First-principles data

At the PBEsol level, MnNi$_2$Sb (P4/mmm) (33% unlike-species pairs, P4/mmm ordering) shows a DOS within ~0.4 eV of E$_F$ of 0.620 states/eV per atom, a spin polarization near E$_F$ of 4.00 % and a highest spin magnetic moment among all atomic sites of 3.233 μB.
According to PBEsol, SnSi$_3$CGe$_3$ (Cm) (uniaxial strain ε = -1% along [100]) has a computed E$_g$ of 0.17 eV.
At the PBEsol level, BiCoS$_3$ (P4mm) (remark: doubtful) shows a cell length c of 5.878 angstrom.
At the PBE level, Hf$_5$Al$_2$C$_3$ (R$\bar{3}$m) shows a DOS within ~0.2 eV of E$_F$ of 0.270 states/eV per atom.
At the GFN1-xTB (tight binding) level, SiSn (Pm$\bar{3}$m) shows an average volume per atom of 17.2 Å³/atom.
According to MACE-MPA-0 (machine-learned potential), Cu$_2$ZnHfSe$_4$ (I$\bar{4}$) (uniaxial strain ε = -2% along [001]) has a total energy per atom referenced to zero strain of 0.928 meV atom⁻¹ and an applied uniaxial stress (σ > 0 for tension) of -0.609 GPa.
At the PET-OMAD-S (machine-learned potential) level, PbTiN$_2$ (P4/nmm) shows an average volume per atom of 14.0 Å³/atom.
According to PBE, NaTlZn$_2$F$_6$ (Pmm2) has a K$_0$ of 68 GPa.
According to PBE, HfGeSiN$_4$ (Cm) (+1.2% biaxial strain parallel to (001)) has a unit-cell parameter a of 10.13 angstrom, a lattice parameter b of 6.166 angstrom, a cell length c of 6.201 angstrom, a density of 6.887 g/cm³, an average nearest-neighbor distance ⟨d$_{NN}$⟩ of 1.859 angstrom and a shortest Hf nearest-neighbour distance of 2.037 angstrom.
At the PBEsol level, Cd$_2$HgSTe$_2$ (Imm2) (uniaxial strain ε = +0.8% along [001]) shows a total energy per atom referenced to zero strain of 0.131 meV atom⁻¹ and an applied uniaxial stress (σ > 0 for tension) of 0.189 GPa.
According to PBE, SiC (P3m1) (+3% biaxial strain parallel to (10$\bar{1}$0)) has a cell length c of 13.06 angstrom, a density of 3.002 g/cm³, an average nearest-neighbor distance ⟨d$_{NN}$⟩ of 1.907 angstrom, a shortest Si nearest-neighbour distance of 1.907 angstrom, a d$_{max}$ from Si to its first coordination shell of 1.957 angstrom and a strain perpendicular to the (10$\bar{1}$0) plane of -0.901 %. As measured, unstrained SiC (6H, P63mc) has a density of 3210 kg/m³ (300 K).
According to PBE, NbRuO$_4$ (P2$_1$/c) (at p = 4 GPa) has a highest spin magnetic moment among all atomic sites of 0.649 μB.